Calculated properties

Y2PdGa in Fm-3m, #225, La substitutional on Y, on 1 of 16 sublattice sites by HSE -> D(E) averaged from about 0.4 eV below to about 0.4 eV above EF 0.495 states/eV per atom
PdF4 in Fdd2, #43, (100) slab, film 13.8 angstroms in thickness by HSE (remark: doubtful: the k-points may have missed a band edge, or a crossing of bands) -> computed bandgap 1.64 eV